r²SCAN run on Ag₂CdSe₄ in I4₁/a, at 2 GPa (remark: doubtful: the cell's symmetry or starting geometry may have kept it from a lower structure) finished: lowest optical phonon frequency at Γ (imaginary shown as negative) = 36.76 cm-1